First-principles data

Crystal	Space group	Method	Remark	Result
Zr7As4	C2/m, monoclinic	r2SCAN	-	Wulff shape elongation 1.02; particle flatness (Wulff model) 1.1; proportion of the equilibrium particle surface occupied by the dominant facet type 11 %; area-weighted mean surface energy from the Wulff construction 1.621 J/m2; 5 nm particle formation energy -0.871 eV/atom; sphericity of the equilibrium crystal shape 0.95
fluorite-type Ga2Au	-	r2SCAN	-	Wulff shape elongation 1; particle flatness (Wulff model) 1; area-weighted mean surface energy from the Wulff construction 0.79 J/m2; 5 nm particle formation energy -0.109 eV/atom; sphericity of the equilibrium crystal shape 0.96; proportion of the equilibrium crystal habit covered by {100} faces 14.4 %
Sc6In2O	Fm-3m	r2SCAN	-	Wulff shape elongation 1; particle flatness (Wulff model) 1; proportion of the equilibrium particle surface occupied by the dominant facet type 74 %; area-weighted mean surface energy from the Wulff construction 1.143 J/m2; 5 nm particle formation energy -0.853 eV/atom; sphericity of the equilibrium crystal shape 0.92
ordered Hf0.25Zr0.75	P63/mmc, hexagonal	r2SCAN	-	Wulff shape elongation 1.06; particle flatness (Wulff model) 1; proportion of the equilibrium particle surface occupied by the dominant facet type 44 %; area-weighted mean surface energy from the Wulff construction 1.85 J/m2; 5 nm particle formation energy 0.341 eV/atom; sphericity of the equilibrium crystal shape 0.97
Hg7Pd2Cs3	I4/mmm, tetragonal	r2SCAN+rVV10	-	Wulff shape elongation 1; particle flatness (Wulff model) 2.027; proportion of the equilibrium particle surface occupied by the dominant facet type 51 %; area-weighted mean surface energy from the Wulff construction 0.31 J/m2; 5 nm particle formation energy -0.167 eV/atom
InSn4Te5	R-3m	r2SCAN+rVV10	-	Wulff shape elongation 1.02; particle flatness (Wulff model) 1; proportion of the equilibrium particle surface occupied by the dominant facet type 49 %; area-weighted mean surface energy from the Wulff construction 0.36 J/m2; 5 nm particle formation energy -0.206 eV/atom; sphericity of the equilibrium crystal shape 0.93
ordered YTe0.5Se0.5	R3m, rhombohedral	r2SCAN	-	Wulff shape elongation 1.01; particle flatness (Wulff model) 1; area-weighted mean surface energy from the Wulff construction 0.736 J/m2; 5 nm particle formation energy -1.644 eV/atom; sphericity of the equilibrium crystal shape 0.91
Sc4As3	I-43d, cubic	r2SCAN	-	Wulff shape elongation 1; particle flatness (Wulff model) 1; area-weighted mean surface energy from the Wulff construction 1.14 J/m2; 5 nm particle formation energy -1.183 eV/atom; sphericity of the equilibrium crystal shape 0.98; proportion of the equilibrium crystal habit covered by {100} faces 9.4 %
HgPt2Se3	P-3m1	r2SCAN+rVV10	-	Wulff shape elongation 1; particle flatness (Wulff model) 2.26; proportion of the equilibrium particle surface occupied by the dominant facet type 40 %; area-weighted mean surface energy from the Wulff construction 0.798 J/m2; 5 nm particle formation energy -0.275 eV/atom; sphericity of the equilibrium crystal shape 0.85
Bi2SbTe3	P-3m1, trigonal	r2SCAN+D4	-	Wulff shape elongation 1; particle flatness (Wulff model) 3.33; proportion of the equilibrium particle surface occupied by the dominant facet type 61 %; area-weighted mean surface energy from the Wulff construction 0.25 J/m2; 5 nm particle formation energy -0.126 eV/atom; sphericity of the equilibrium crystal shape 0.72
vanadium ditelluride	C2/m, monoclinic	r2SCAN+rVV10	-	Wulff shape elongation 1.05; particle flatness (Wulff model) 2.39; proportion of the equilibrium particle surface occupied by the dominant facet type 51 %; area-weighted mean surface energy from the Wulff construction 0.37 J/m2; 5 nm particle formation energy -0.359 eV/atom; sphericity of the equilibrium crystal shape 0.80
Zr2HfN	Cmc21, orthorhombic	r2SCAN	-	Wulff shape elongation 1.03; particle flatness (Wulff model) 1.11; proportion of the equilibrium particle surface occupied by the dominant facet type 34.9 %; area-weighted mean surface energy from the Wulff construction 2.04 J/m2; 5 nm particle formation energy -0.741 eV/atom; sphericity of the equilibrium crystal shape 0.95
Al4CON2	I-42m, tetragonal	r2SCAN	-	Wulff shape elongation 1.05; particle flatness (Wulff model) 1; area-weighted mean surface energy from the Wulff construction 2.35 J/m2; 5 nm particle formation energy -1.298 eV/atom; sphericity of the equilibrium crystal shape 0.91
K2NiF4-type ZrBa2O4	-	r2SCAN	-	Wulff shape elongation 1; particle flatness (Wulff model) 1.44; proportion of the equilibrium particle surface occupied by the dominant facet type 40 %; area-weighted mean surface energy from the Wulff construction 0.83 J/m2; 5 nm particle formation energy -3.259 eV/atom; sphericity of the equilibrium crystal shape 0.87
InSc3S	Pnma, orthorhombic	r2SCAN	-	Wulff shape elongation 1.16; particle flatness (Wulff model) 1.02; proportion of the equilibrium particle surface occupied by the dominant facet type 37 %; area-weighted mean surface energy from the Wulff construction 1.129 J/m2; 5 nm particle formation energy -0.939 eV/atom; sphericity of the equilibrium crystal shape 0.93
Ni4Fe	I4/m, tetragonal	r2SCAN	-	Wulff shape elongation 1; particle flatness (Wulff model) 1; area-weighted mean surface energy from the Wulff construction 2.269 J/m2; 5 nm particle formation energy 0.136 eV/atom; sphericity of the equilibrium crystal shape 0.93
Sn3Ga2Ca3O12	I41/acd, tetragonal	r2SCAN	with most of the surface rearranged	Wulff shape elongation 1.1; particle flatness (Wulff model) 1; area-weighted mean surface energy from the Wulff construction 1.49 J/m2; 5 nm particle formation energy -2.248 eV/atom
Zn3Hf5	P4/mmm, tetragonal	r2SCAN+rVV10	-	Wulff shape elongation 1; particle flatness (Wulff model) 1.11; proportion of the equilibrium particle surface occupied by the dominant facet type 31 %; area-weighted mean surface energy from the Wulff construction 2.20 J/m2; 5 nm particle formation energy 0.106 eV/atom; sphericity of the equilibrium crystal shape 0.97
ordered Zr0.75Ti0.25O2	I-42m, tetragonal	r2SCAN+rVV10	-	Wulff shape elongation 1; particle flatness (Wulff model) 1.08; proportion of the equilibrium particle surface occupied by the dominant facet type 35 %; area-weighted mean surface energy from the Wulff construction 1.64 J/m2; 5 nm particle formation energy -3.540 eV/atom; sphericity of the equilibrium crystal shape 0.96
BiMg2O6P	Cmcm, orthorhombic	r2SCAN	-	Wulff shape elongation 1.21; particle flatness (Wulff model) 1.03; proportion of the equilibrium particle surface occupied by the dominant facet type 61 %; area-weighted mean surface energy from the Wulff construction 0.90 J/m2; 5 nm particle formation energy -2.413 eV/atom; sphericity of the equilibrium crystal shape 0.91
LaB2C	R-3m, rhombohedral	r2SCAN	-	Wulff shape elongation 1; particle flatness (Wulff model) 1.08; proportion of the equilibrium particle surface occupied by the dominant facet type 46 %; area-weighted mean surface energy from the Wulff construction 1.26 J/m2; 5 nm particle formation energy -0.389 eV/atom; sphericity of the equilibrium crystal shape 0.93
Ir7Co	Fm-3m, cubic	r2SCAN	-	Wulff shape elongation 1; particle flatness (Wulff model) 1; proportion of the equilibrium particle surface occupied by the dominant facet type 67 %; area-weighted mean surface energy from the Wulff construction 2.63 J/m2; 5 nm particle formation energy 0.298 eV/atom; sphericity of the equilibrium crystal shape 0.93
AlHf3N	Cmcm, orthorhombic	r2SCAN	-	Wulff shape elongation 1.02; particle flatness (Wulff model) 1.043; proportion of the equilibrium particle surface occupied by the dominant facet type 34 %; area-weighted mean surface energy from the Wulff construction 2.14 J/m2; 5 nm particle formation energy -0.770 eV/atom; sphericity of the equilibrium crystal shape 0.95
Ta5Ge3B	P63/mcm	r2SCAN+rVV10	-	Wulff shape elongation 1.03; particle flatness (Wulff model) 1; proportion of the equilibrium particle surface occupied by the dominant facet type 36 %; area-weighted mean surface energy from the Wulff construction 2.39 J/m2; 5 nm particle formation energy -0.245 eV/atom; sphericity of the equilibrium crystal shape 0.97